Computed values

Task: estimate the r2SCAN ΔSCF result for the W-Zr pair (WHf–ZrHf) in monoclinic HfO2 (P21/c, No. 14) (charge +2, atom: Zr with 7 O at 2.04 to 2.28 Å, part of the defect) (remark: such values missed their lab check, which had only other elements).
Answer: Zr 3d core-level shift with respect to Zr_Hf in the 0 charge state 0.49 eV, initial-state term of ΔE_B(Zr 3d) (reference: Zr on the Hf site, defect charge 0) 0.50 eV and final-state screening term in ΔE_B(Zr 3d) relative to Zr_Hf(q = 0) -0.01 eV

Q: What does r2SCAN+rVV10//rev-vdW-DF2 give for the surface reaction Al(CH3)2F_ads → Al(CH3)F_ads + CH3_ads on Ni2Al3(10-11), Al termination (remark: this method puts whole depositions too far uphill)?
A: The reaction energy at infinite separation of the adsorbed species is -0.30 eV.

Q: What does r2SCAN meta-GGA give for As at an Si lattice site, negative Frank partial (vacancy type), in Si (Fd-3m, No. 227) (Burgers vector 1/3⟨111⟩, line along ⟨110⟩, fault plane (111), core structure: 5/7 ring, with every atom fourfold, one defect per 15.4 Å of line) (remark: this method missed its lab check)?
A: The defect–dislocation binding energy for q = +1, positive for attraction is 0.35 eV.

Task: estimate the r2SCAN ΔSCF on r2SCAN+rVV10 geometries result for a C atom (in C8H22N2Si; bonded to 3 C and N; C-C 1.52 to 1.53 Å, C-N 1.54 Å) of reacted SiH2(NHtBu)2 (turned into C8H23N2Si (with H from the slab, on Ru)) on Ru(0001) with 1 ML of H in fcc sites (coverage 0.63 per nm²) (remark: not checked against measurements; other products may be lower; the hole is probably overscreened in this small cell; a charge-transfer final state, so the main line may lie higher).
Answer: core-level C 1s binding-energy shift (relative to C bonded to N and 3 C in gaseous SiH2(NHtBu)2, after adding the adsorbate-free surface's work function) 0.88 eV and final-state (screening) part of the C 1s shift (relative to C bonded to N and 3 C in gaseous SiH2(NHtBu)2, after adding the adsorbate-free surface's work function) -1.55 eV

Q: What does rev-vdW-DF2 give for adsorbed Al(C2H5)3 on IrAl(110) (mixed Al/Ir termination, F precoverage 9.8 nm⁻²) (1.02 nm² cell) (remark: the surface itself rearranges; an adsorbed state may be short-lived; it may split as it lands; the layer has a lower arrangement that the search missed; the search may have missed a lower arrangement of the layer; may include a further rebuilding of the surface)?
A: The adsorbate net charge from Bader charge analysis is 1.14 e, the adsorption-induced work function shift Δφ is -1.17 eV and the highest adsorbate normal-mode frequency (harmonic approximation) is 3057 cm⁻¹.

Task: estimate the r2SCAN on HSE06 geometries result for Hf on Ga's site next to Zn on Ga's site in beta-Ga2O3 (C2/m) (charge +1, spin 1/2, on the Ga site with 4 O at a mean 1.84 Å and the Ga site with 6 O at a mean 2.00 Å, about C1 symmetry, nucleus: Ga with 4 O at 1.82 to 1.87 Å, 3.19 Å from the atom with the most spin).
Answer: Voronoi atomic spin population ρ -0.003 electrons

Task: estimate the GGA-PBEsol result for F randomly substituted for Si in nickel silicide (NiSi2) (Fm-3m, No. 225) (2.9 per 100 lattice sites, or 4% of the Si sites) (remark: many defects may have changed form on relaxing; not fully relaxed).
Answer: density 4.83 g/cm^3 and volume change relative to the perfect crystal with the same number of lattice sites (uncertainty at least 0.5 percentage points) 0.1 %

Q: What does RPBE on r2SCAN geometries give for Au at an interstitial site (Au_i) in molybdenum carbide (Mo2C) (Pbcn, No. 60) (remark: not checked against measurements)?
A: The solution energy of Au relative to bulk Au is 6.69 eV.

Q: What does rev-vdW-DF2 give for the band of the O-H stretch of hydrogen-bonded OH bonded to Si (9 modes per cell) at the reacting site before the step O-H* + MoO2Cl2 → O-MoO2Cl* + HCl on 4H-SiC(0001) with 1 ML of OH atop the surface Si atoms (1.0 nm² cell) (remark: not checked against measurements; an idealized termination)?
A: The IR intensity per cell from the dynamic dipole normal to the surface is 89 km/mol.

Task: estimate the r2SCAN meta-GGA result for Ho-doped monoclinic Hf0.5Zr0.5O2 (P21/c) with Ho on 18.8% of cation sites and charge-compensating vacancies on 4.69% of O sites (stress-free, one quasi-random Hf13Zr13Ho6O61 cell).
Answer: ⟨ε^S⟩, static relative permittivity 18.0, smallest principal value of ε_r^S (static) 16.0, ε_2^S (static, ε_1^S ≤ ε_2^S ≤ ε_3^S, principal values) 18.6 and largest principal static dielectric constant at fixed strain 19.6

Task: estimate the r2SCAN on HSE06 geometries result for the Mg-H pair (Mg_Zr–H_i) in m-ZrO2 (charge 0, spin 1/2, about C1 symmetry, nucleus: O with 2 Zr at 2.08 to 2.12 Å and 1 O at 2.35 Å, with the most spin) (remark: this charge is never the stable one; in a test radical the isotropic part was over 25% off the all-electron value).
Answer: isotropic ¹⁷O hyperfine constant A_iso -81.2 MHz and ¹⁷O anisotropic HFCC A_aniso (A∥ = A_iso + 2A_aniso) -101 MHz

Q: What does rev-vdW-DF2 give for the reaction SiH2Cl2* → SiH2Cl* + Cl* on Ni/Si-terminated NiSi(111) precovered with 8.6 CO per nm² (1.16 nm² cell) (remark: this method missed its lab check on clean surfaces' barriers; the barrier may be too high, as the path starts above the reactants' lowest state; the layer rearranges into a higher form than its reference, and a lower one may exist)?
A: The apparent activation barrier, referenced to the gas-phase reactant is 2.58 eV.